Computed values

- CdSnSeTe, sheet, +2% biaxial strain in its plane: PBEsol (remark: doubtful) ionization potential 5.1 eV
- Pt₃S₂Te₂Se₂, ultrathin sheet, under an in-plane biaxial strain of -1%: r2SCAN ionization potential 5.2 eV
- ScGeBiTe₄, ultrathin sheet, under an in-plane biaxial strain of +1.5%: HSEsol (remark: doubtful) ionization potential 6.3 eV
- ZrSn₃Se₈, ultrathin sheet: r2SCAN ionization potential 6.1 eV
- WMoO6, sheet: PBE0@PBE (remark: doubtful) ionization potential 10.3 eV
- CdSn₅O₆, ultrathin sheet, under an in-plane biaxial strain of +0.8%: r2SCAN (remark: doubtful) ionization potential 5.0 eV
- InGa₂TeSe₂, ultrathin sheet, uniaxial strain of +2% in the sheet plane, transverse to the shortest primitive vector: LDA (remark: doubtful) ionization potential 5.2 eV
- TiSn₃Se₈, ultrathin sheet, uniaxial strain of -0.75% in the sheet plane, transverse to the shortest primitive vector: HSE06 ionization potential 6.3 eV
- Sb4SSeTe4, sheet, +1% uniaxial strain along a shortest lattice vector: revTPSS (remark: doubtful) ionization potential 5.0 eV
- Mo₂S₂SeTe, ultrathin sheet, under an in-plane biaxial strain of +0.8%: HSE06 (remark: doubtful) ionization potential 6.1 eV
- NpI₃, ultrathin sheet: HISS ionization potential 6.5 eV
- SnGeS₄, ultrathin sheet, cell parameters taken from SnGeSe₄: HSE06 ionization potential 7.5 eV
- HfSn2Se6, sheet: HSE06 ionization potential 6.5 eV
- Al₂TeSe, ultrathin sheet: HSE06 (remark: doubtful) ionization potential 5.9 eV
- WCrO₆, ultrathin sheet: PBEsol (remark: doubtful) ionization potential 9.0 eV
- InSiTe3, sheet, -3% biaxial strain in its plane: PBEsol ionization potential 4.9 eV
- Cu₂BrI, ultrathin sheet: PBEsol (remark: doubtful) ionization potential 4.9 eV
- WMoS₃Se, ultrathin sheet: mTASK (remark: doubtful) ionization potential 5.9 eV
- SnZnSe₂, ultrathin sheet: HSE06@PBE (remark: doubtful) ionization potential 5.9 eV
- AsSbSeTe₂, ultrathin sheet: r2SCAN (remark: doubtful) ionization potential 5.6 eV
- SnGeS₃, ultrathin sheet, under an in-plane biaxial strain of +2%: r2SCAN ionization potential 6.1 eV
- Sb₂S₃, ultrathin sheet, -0.8% uniaxial strain along the shortest lattice vector: TPSS ionization potential 5.5 eV
- Ge₄Se₃Te, ultrathin sheet: HSEsol ionization potential 4.4 eV
- SnGeO₄, ultrathin sheet: HSE06 ionization potential 9.6 eV